First-principles data

- MgSb₂Se₂S₂ (Pnma): r2SCAN meta-GGA cell volume per atom 25.6 Å³/atom